Calculated properties

We ran GGA-PBEsol on AlN2Y (space group #10) and found that its ρ is 5.180 g/cm³, its average nearest-neighbour interatomic distance is 2.159 Å, its unit-cell parameter a is 5.564 Å, its lattice parameter b is 3.184 Å, its lattice constant c is 7.813 Å and its lattice angle β of the conventional cell is 90.80 deg.
We ran GGA-PBEsol on HgOSeY (space group #5) and found that its ρ is 7.749 g/cm³, its average nearest-neighbour interatomic distance is 2.360 Å, its unit-cell parameter a is 5.471 Å, its lattice parameter b is 5.396 Å, its lattice constant c is 11.45 Å and its lattice angle β of the conventional cell is 102.7 deg.
We ran GGA-PBEsol on BNbRu (space group #189) and found that its ρ is 9.414 g/cm³, its average nearest-neighbour interatomic distance is 2.345 Å, its unit-cell parameter a is 6.242 Å, its lattice constant c is 3.212 Å and its average of the 12 shortest interatomic distances from the Ru site is 2.577 Å.
We ran r2SCAN meta-GGA on Br6RbScZn (space group #149) and found that its ρ is 3.594 g/cm³, its average nearest-neighbour interatomic distance is 2.721 Å, its unit-cell parameter a is 6.827 Å, its lattice constant c is 7.730 Å and its average of the 6 shortest interatomic distances from the Zn site is 2.627 Å.
When BiClS (space group #156) is calculated with HSE06+D3, the ρ is 5.326 g/cm³, the average nearest-neighbour interatomic distance is 2.775 Å, the unit-cell parameter a is 4.022 Å, the lattice constant c is 6.152 Å and the average of the 3 shortest interatomic distances from the Cl site is 2.908 Å. In the lab, BiClS (Pnma) shows a density of 6.04 g/cm³ (298 K, X-ray).
When ordered Zr2Si0.75Ge0.25 (space group #89) is calculated with r2SCAN meta-GGA, the ρ is 6.272 g/cm³, the average nearest-neighbour interatomic distance is 2.768 Å, the unit-cell parameter a is 6.645 Å, the lattice constant c is 5.317 Å, the mean separation ⟨d⟩ between silicon and its 10 closest neighbors is 2.798 Å and the mean separation ⟨d⟩ between germanium and its 10 closest neighbors is 2.813 Å.
We ran r2SCAN meta-GGA on As2HfPtSr (space group #119) and found that its ρ is 8.914 g/cm³, its average nearest-neighbour interatomic distance is 2.788 Å, its unit-cell parameter a is 4.116 Å, its lattice constant c is 13.44 Å and its average of the 8 shortest interatomic distances from the Pt site is 2.776 Å.
When Se2Te2TiW (space group #156) is calculated with r2SCAN+rVV10, the ρ is 7.437 g/cm³, the average nearest-neighbour interatomic distance is 2.615 Å, the unit-cell parameter a is 3.507 Å, the lattice constant c is 13.51 Å and the average of the 6 shortest interatomic distances from the Ti site is 2.652 Å.
When As3Hf3NP2Zr3 (space group #8) is calculated with r2SCAN meta-GGA, the ρ is 8.555 g/cm³, the average nearest-neighbour interatomic distance is 2.480 Å, the unit-cell parameter a is 6.288 Å, the lattice parameter b is 10.89 Å, the lattice constant c is 6.636 Å and the lattice angle β of the conventional cell is 108.5 deg.
We ran r2SCAN meta-GGA on ordered PbZnSe1.5Te0.5 (space group #6) and found that its ρ is 6.540 g/cm³, its average nearest-neighbour interatomic distance is 2.590 Å, its unit-cell parameter a is 7.274 Å, its lattice parameter b is 4.204 Å, its lattice constant c is 7.929 Å and its lattice angle β of the conventional cell is 107.7 deg.
When PbY (space group #63) is calculated with r2SCAN meta-GGA, the ρ is 8.468 g/cm³, the average nearest-neighbour interatomic distance is 3.136 Å, the unit-cell parameter a is 4.491 Å, the lattice parameter b is 11.68 Å, the lattice constant c is 4.430 Å and the average of the 9 shortest interatomic distances from the Pb site is 3.258 Å.
We ran r2SCAN meta-GGA on AlLaO3 (space group #11) and found that its ρ is 5.065 g/cm³, its average nearest-neighbour interatomic distance is 1.906 Å, its unit-cell parameter a is 5.623 Å, its lattice parameter b is 3.911 Å, its lattice constant c is 6.793 Å and its lattice angle β of the conventional cell is 110.2 deg. Experiment gives AlLaO3 (perovskite, R-3c) a density of 6.532 g/cm³ (from unit-cell volume).
When Ba2OTe (space group #123) is calculated with r2SCAN meta-GGA, the ρ is 4.973 g/cm³, the average nearest-neighbour interatomic distance is 3.265 Å, the mean separation ⟨d⟩ between oxygen and its 6 closest neighbors is 3.268 Å and the mean separation ⟨d⟩ between tellurium and its 6 closest neighbors is 3.268 Å.
We ran r2SCAN meta-GGA on Cd8Ni3Pd (space group #221) and found that its ρ is 8.312 g/cm³, its average nearest-neighbour interatomic distance is 2.664 Å, its unit-cell parameter a is 6.181 Å and its average of the 10 shortest interatomic distances from the Cd site is 2.925 Å.
We ran r2SCAN meta-GGA on Ag3CuHfZn (space group #160) and found that its ρ is 10.36 g/cm³, its average nearest-neighbour interatomic distance is 2.706 Å, its unit-cell parameter a is 5.321 Å, its lattice constant c is 12.37 Å and its average of the 6 shortest interatomic distances from the Ag site is 2.631 Å.
When CdGe2Ir2 (space group #139) is calculated with GGA-PBEsol, the ρ is 12.41 g/cm³, the average nearest-neighbour interatomic distance is 2.569 Å, the unit-cell parameter a is 4.189 Å, the lattice constant c is 9.793 Å and the average of the 16 shortest interatomic distances from the Cd site is 3.207 Å.
When FeMg2 (space group #63) is calculated with r2SCAN meta-GGA, the ρ is 3.279 g/cm³, the average nearest-neighbour interatomic distance is 2.757 Å, the unit-cell parameter a is 2.872 Å, the lattice parameter b is 15.97 Å, the lattice constant c is 4.615 Å and the average of the 12 shortest interatomic distances from the Mg site is 2.983 Å.
We ran GGA-PBEsol on antifluorite Li2O (+0.5% uniaxial strain along [001]) and found that its ρ is 2.050 g/cm³, its average nearest-neighbour interatomic distance is 1.988 Å, its shortest center-to-vertex distance in the Li coordination polyhedron is 1.988 Å, its largest Li–ligand distance in the first coordination shell is 1.988 Å and its mean ε_trans is -0.045 %. As measured, unstrained Li2O (Fm-3m) has a density of 2 g/cm³ (293 K).
We ran r2SCAN+D3(BJ) on BeMn2O8 (space group #164) and found that its ρ is 3.024 g/cm³, its average nearest-neighbour interatomic distance is 1.607 Å, its unit-cell parameter a is 5.139 Å, its lattice constant c is 5.928 Å and its average of the 6 shortest interatomic distances from the Be site is 1.802 Å.
When Al9LaSr2 (space group #166) is calculated with r2SCAN meta-GGA, the ρ is 3.568 g/cm³, the average nearest-neighbour interatomic distance is 2.876 Å, the unit-cell parameter a is 5.752 Å, the lattice constant c is 27.13 Å and the average of the 16 shortest interatomic distances from the Sr site is 3.445 Å.
When spinel Hf3N4 is calculated with r2SCAN meta-GGA, the ρ is 10.72 g/cm³, the average nearest-neighbour interatomic distance is 2.106 Å, the unit-cell parameter a is 9.016 Å and the min. NN distance for Hf is 2.074 Å. When Hf3N4 (cubic (c-Hf3N4), I-43d) is measured, the density is 13.06 g/cm³.
When SnI2 (space group R-3m) is calculated with r2SCAN+rVV10, the ρ is 5.021 g/cm³, the average nearest-neighbour interatomic distance is 3.188 Å, the unit-cell parameter a is 4.479 Å, the lattice constant c is 21.28 Å and the average of the 6 shortest interatomic distances from the Sn site is 3.188 Å. Experiment gives SnI2 (monoclinic, C2/m) a density of 5285 kg/m³ (298 K).
We ran r2SCAN meta-GGA on Hf2N6NbZr3 (space group #189) and found that its ρ is 9.589 g/cm³, its average nearest-neighbour interatomic distance is 2.259 Å, its unit-cell parameter a is 5.436 Å, its lattice constant c is 5.465 Å and its average of the 6 shortest interatomic distances from the Nb site is 2.251 Å.
When Si3Sb4 (space group Fd-3m) is calculated with r2SCAN meta-GGA, the ρ is 5.178 g/cm³, the average nearest-neighbour interatomic distance is 2.651 Å, the unit-cell parameter a is 11.36 Å and the average of the 4 shortest interatomic distances from the Sb site is 2.719 Å.
When Te6TiZr2 (space group #164) is calculated with r2SCAN+D3(BJ), the ρ is 6.251 g/cm³, the average nearest-neighbour interatomic distance is 2.856 Å, the unit-cell parameter a is 3.918 Å, the lattice constant c is 19.90 Å and the average of the 6 shortest interatomic distances from the Zr site is 2.889 Å.
When CaGeS4Tl2 (space group #121) is calculated with r2SCAN meta-GGA, the ρ is 5.227 g/cm³, the average nearest-neighbour interatomic distance is 2.542 Å, the unit-cell parameter a is 7.753 Å, the lattice constant c is 6.868 Å and the average of the 4 shortest interatomic distances from the Ca site is 2.754 Å.
We ran r2SCAN meta-GGA on Ge4Ir3PtTi4 (space group #215) and found that its ρ is 9.958 g/cm³, its average nearest-neighbour interatomic distance is 2.562 Å, its unit-cell parameter a is 5.935 Å, its mean separation ⟨d⟩ between platinum and its 8 closest neighbors is 2.598 Å and its mean separation ⟨d⟩ between iridium and its 8 closest neighbors is 2.561 Å.
When CuAgZnSnS4 (space group I-4) is calculated with r2SCAN meta-GGA, the ρ is 4.712 g/cm³, the average nearest-neighbour interatomic distance is 2.349 Å, the unit-cell parameter a is 5.504 Å, the lattice constant c is 11.26 Å and the average of the 4 shortest interatomic distances from the Zn site is 2.359 Å.
When MgO (space group #136) is calculated with r2SCAN meta-GGA, the ρ is 2.711 g/cm³, the average nearest-neighbour interatomic distance is 1.951 Å, the unit-cell parameter a is 5.499 Å, the lattice constant c is 3.267 Å and the average of the 4 shortest interatomic distances from the O site is 1.973 Å. In experiments on MgO (Fm-3m), the density is 3.58 g/cm³ (Irtran 5).
We ran r2SCAN meta-GGA on CuGaHg2S4 (space group #121) and found that its ρ is 6.237 g/cm³, its average nearest-neighbour interatomic distance is 2.371 Å, its unit-cell parameter a is 5.542 Å, its lattice constant c is 11.49 Å and its average of the 4 shortest interatomic distances from the Cu site is 2.316 Å.
We ran GGA-PBEsol on Al2Se3SrTe (space group #39) and found that its ρ is 4.367 g/cm³, its average nearest-neighbour interatomic distance is 2.556 Å, its unit-cell parameter a is 6.295 Å, its lattice parameter b is 10.99 Å, its lattice constant c is 11.12 Å and its mean separation ⟨d⟩ between tellurium and its 2 closest neighbors is 2.617 Å.
When ordered Ba0.25Sr0.75HN (space group #44) is calculated with r2SCAN meta-GGA, the ρ is 4.021 g/cm³, the average nearest-neighbour interatomic distance is 1.514 Å, the unit-cell parameter a is 5.314 Å, the lattice parameter b is 11.16 Å, the lattice constant c is 6.410 Å and the mean separation ⟨d⟩ between strontium and its 10 closest neighbors is 2.780 Å.